Simulation summary

According to r2SCAN on HSE06 geometries, the In–Y complex (In$_{Hf}$–Y$_{Hf}$) in monoclinic hafnium(IV) oxide (space group P2$_1$/c) (charge -1, spin 1/2, about C1 symmetry, nucleus: Y with 7 O at 2.17 to 2.34 Å, part of the defect, 4.3 Å from the atom with the most spin) (remark: this charge is never the stable one) has a ∫(ρ↑ − ρ↓) dV over the atom's Voronoi cell of 0.002 electrons.
According to DD-PBE0 on HSE06 geometries, substitutional Sc on the Si site (Sc$_{Si}$) in 3C-carborundum (3C polytype, charge 0, spin 1/2, about C3v symmetry, nucleus: Si with 4 C at 1.88 to 1.89 Å, 3.57 Å from the atom with the most spin, mean of 3 alike) has a ∫(ρ↑ − ρ↓) dV over the atom's Voronoi cell of 0.000 electrons.